First-principles data

- monoclinic HfO₂, Lu-for-Hf substitution adjacent to a Nb-for-Hf substitution, charge +1, spin 1/2, about C1 symmetry, nucleus: Hf with 7 O at 2.06 to 2.18 Å, 2.16 Å from the atom with the most spin: PBEsol on HSE06 geometries Voronoi spin population of the atom -0.010 electrons